Calculated properties

We ran DD-r²SCAN on a complex of F at the C position and a C vacancy defect (FC–VC) in 4H-carborundum (hk configuration on the C sublattice, M = 0 μB (q = +1) and 1 μB (q = 0), metastable geometry in the 0 charge state) (remark: it has rearranged away from the named sites; such barriers missed their lab check, and real ones can be far lower) and found that its Marcus-theory energy barrier to electron capture, initial charge +1 is 0.15 eV and its ΔEb for h⁺ capture (Marcus), initial charge state 0 is 1.93 eV. We ran DFT-HSE06 on As at the Ga position (AsGa) in β-gallium sesquioxide (No. 12) (on Ga bonded to 6 O at 2.00 Å on average, magnetization 1 μB per cell at charge +1 and 0 μB per cell at charge 0, not the lowest-energy form at charge +1) (remark: one charge is never the lowest (negative U); such barriers missed their lab check, and real ones can be far lower) and found that its Marcus-theory energy barrier to electron capture, initial charge +1 is 0.02 eV. We ran DD-r²SCAN on Ti at the La position (TiLa) in hexagonal lanthanum sesquioxide (No. 164) (total spin moment of 0 μB in the +1 charge state and 1 μB in the 0 charge state) (remark: the carrier changes its orbital on the way; such barriers missed their lab check, and real ones can be far lower) and found that its Marcus-theory energy barrier to electron capture, initial charge +1 is 0.00 eV. We ran DD-r²SCAN on a complex of a substitutional Pt impurity and F in an interstitial position (Pt_Si–F_i) in elemental silicon-I (spin state with total moment 1 μB for defect charge 0 and 0 μB for defect charge -1, metastable form of the defect at charge 0) (remark: such barriers missed their lab check, and real ones can be far lower) and found that its Marcus-theory energy barrier to electron capture, initial charge 0 is 0.52 eV and its ΔEb for h⁺ capture (Marcus), initial charge state -1 is 0.29 eV.